Task: estimate the r2SCAN+D3 result for glassy Ge0.25As0.24Te0.133Se0.377 (remark: a learned potential made the glass).
Answer: formation energy E_f -0.0495 eV atom⁻¹

Task: estimate the r2SCAN+D3 result for glassy As0.41Te0.59 (remark: a learned potential made the glass).
Answer: formation energy E_f 0.110 eV atom⁻¹

Task: estimate the DFT-r2SCAN result for glassy Si0.69La0.25Ti0.06O1.875 (remark: a learned potential made the glass).
Answer: formation energy E_f -3.129 eV atom⁻¹

Task: estimate the r2SCAN+D3 result for amorphous Sb24Si16Se34.2Te25.8 (remark: a learned potential made the glass).
Answer: formation energy E_f -0.167 eV atom⁻¹

Q: What does r2SCAN+D3 give for glassy As0.27Sb0.06Te0.509S0.161 (remark: a learned potential made the glass)?
A: The formation energy E_f is 0.0430 eV atom⁻¹.

Q: What does r2SCAN+D3 give for amorphous Ge33Sb7Se60 (remark: a learned potential made the glass)?
A: The formation energy E_f is -0.180 eV atom⁻¹.

Q: What does r2SCAN+D3 give for glassy Ga0.05Ge0.4Te0.264S0.286 (remark: a learned potential made the glass)?
A: The formation energy E_f is -0.129 eV atom⁻¹.

Q: What does r2SCAN+D3 give for amorphous Ga10Ge6S84 (remark: a learned potential made the glass)?
A: The formation energy E_f is -0.139 eV atom⁻¹.